At the transition-state theory on HSE06-D3(BJ)//r2SCAN+rVV10 with a ωB97M-V cluster correction level, the reaction O-SiH2(NEt2)* + NH2 → O-SiH(NEt2)* + NH3 (hydrogen abstraction by a radical; following O-H* + SiH2(NEt2)2 → O-SiH2(NEt2)* + HNEt2; the grafted Si is bonded to one O of the surface) on low-cristobalite SiO2(101) carrying 4.9 single (Q³) SiOH groups per 100 Å² (1.63 nm² cell) (remark: not checked against measurements; depends by tenths of an eV on whether the radical is hydrogen-bonded; depends on whether the radical takes a hydrogen bond) shows a lg(k/s⁻¹) for passage over the barrier from the adsorbed state at 300 °C of 10.0 and a lg(k/s⁻¹) for passage over the barrier from the adsorbed state at 400 °C of 10.3. According to transition-state theory on RPBE//r2SCAN+rVV10, the reaction CH3* + H* → CH4(g) (recombinative desorption) at facing atoms of two dimer rows (Ge-CH3 and Ge-H) on otherwise H-terminated Si(001)-(2×1) (2.36 nm² cell) (remark: r2SCAN+rVV10 missed its lab check on barriers; a state with two lone dangling bonds may have a lower, spin-polarized form) has a log10 kIS→TS (k in s⁻¹, IS = start of the path) at 400 °C of -3.3, a log10 kIS→TS (k in s⁻¹, IS = start of the path) at 600 °C of 0.5, a log10 kIS→TS (k in s⁻¹, IS = start of the path) at 800 °C of 2.9 and a log10 kIS→TS (k in s⁻¹, IS = start of the path) at 1000 °C of 4.5. At the transition-state theory on HSE06-D3(BJ)//r2SCAN+rVV10 level, the reaction SiCl2(g) + Cl* → SiCl3* (insertion in a surface bond) at a surface Si atom that is rebonded to a step on Cl-covered Si(001)-2×1 with rebonded SB steps (4.73 nm² cell) (remark: not checked against measurements) shows a common logarithm of the rate constant in s⁻¹ for the adsorbed reactant to cross the barrier at 800 °C of 9.5 and a common logarithm of the rate constant in s⁻¹ for the adsorbed reactant to cross the barrier at 1000 °C of 10.0.